First-principles data

Q: What does r²SCAN+D3(BJ) give for Cs3Cd2Cl7 (I4/mmm)?
A: The E_f is -1.94 eV atom⁻¹.

Q: What does optB86b-vdW give for MnCoNi10 (C2/m) (remark: doubtful: it includes the strain energy of another functional's geometry)?
A: The E_f is -0.03 eV atom⁻¹.

Q: What does r²SCAN+rVV10 give for rhombohedral InSbO3 (#160)?
A: The E_f is -1.59 eV atom⁻¹.

Q: What does r²SCAN-L give for orthorhombic Ga3AlN2P2 (#35)?
A: The E_f is -0.46 eV atom⁻¹.

Q: What does r²SCAN give for orthorhombic RbLiCdSeS (#20)?
A: The E_f is -1.24 eV atom⁻¹.

Task: estimate the r²SCAN+rVV10 result for CuNi3In4 (Im-3m).
Answer: E_f -0.08 eV atom⁻¹

Task: estimate the vdW-DF-cx result for Co2ZnGe2 (P-3m1).
Answer: E_f -0.18 eV atom⁻¹

Q: What does r²SCAN give for tetragonal MgBe2ZnS4 (#111)?
A: The E_f is -1.22 eV atom⁻¹.

Q: What does rev-vdW-DF2 give for orthorhombic PbGeSnSSe2 (#38)?
A: The E_f is -0.44 eV atom⁻¹.

Task: estimate the vdW-DF-cx result for monoclinic PdAlF6 (#12).
Answer: E_f -2.44 eV atom⁻¹

Q: What does GGA-PBEsol give for orthorhombic VIrO4 (#65)?
A: The E_f is -1.63 eV atom⁻¹.

Q: What does TPSS give for orthorhombic Mg5CdO6 (#38) (remark: doubtful: it includes the strain energy of another functional's geometry)?
A: The E_f is -2.41 eV atom⁻¹.

Task: estimate the vdW-DF2 result for orthorhombic In2Ga3BP6 (#25).
Answer: E_f -0.17 eV atom⁻¹

Task: estimate the r²SCAN result for orthorhombic HfTi2Fe6Sn3 (#71).
Answer: E_f -0.05 eV atom⁻¹

Q: What does SevenNet-0 (machine-learned potential) give for tetragonal AgGaSnO4 (#82)?
A: The E_f is -1.27 eV atom⁻¹.

Q: What does rVV10 give for IBr3Cl4 (Pm)?
A: The E_f is -0.37 eV atom⁻¹.

Q: What does rVV10 give for orthorhombic Zn2Si (#71) (remark: doubtful: it relaxed to a cell whose proportions differ from the given one's by over 8%)?
A: The E_f is 0.28 eV atom⁻¹.

Q: What does mBEEF give for trigonal Hf2ZrVN4 (#156)?
A: The E_f is -1.52 eV atom⁻¹.

Q: What does optB88-vdW give for tetragonal NbSiAs (#129)?
A: The E_f is -0.51 eV atom⁻¹.

Q: What does r²SCAN give for Y2ZnPt3 (R-3m)?
A: The E_f is -1.10 eV atom⁻¹.

Task: estimate the TPSS result for rhombohedral Pb3SiO6 (#148) (remark: doubtful: it includes the strain energy of another functional's geometry).
Answer: E_f -1.43 eV atom⁻¹

Task: estimate the OFR2 result for trigonal NiAuSn2 (#164).
Answer: E_f -0.24 eV atom⁻¹

Q: What does GGA-PBEsol give for orthorhombic CaCdZn2Se4 (#25)?
A: The E_f is -0.87 eV atom⁻¹.

Q: What does r²SCAN give for tetragonal Nb2MoAu2 (#139)?
A: The E_f is -0.19 eV atom⁻¹.